First-principles data

[r²SCAN] low-density non-crystalline InGaZnO4 (mass density 5.53 g/cm³), Ga atom (bonded to 4 O; 2.70 Å from the defect) at interstitial H (charge -1; as a hydroxyl; nearest metals Zn at 2.5 Å, Zn at 2.5 Å, In at 2.6 Å, Ga at 2.7 Å and Ga at 2.9 Å) (remark: such values missed their lab check; a learned potential made the glass; metals trap two of the electrons, and in HSE06 such forms are almost never as stable as charge +1): ⁷¹Ga C_Q = -9.9 MHz, asymmetry ηQ of the quadrupole coupling tensor = 0.38